Calculations on hexagonal AgK5Te3 [P-62m] with r2SCAN+D3(BJ) yield a computed band gap of 1.61 eV. With GW (G0W0 from PBEsol), we obtain for antifluorite Li2Te (at 2 GPa) a computed band gap of 3.46 eV.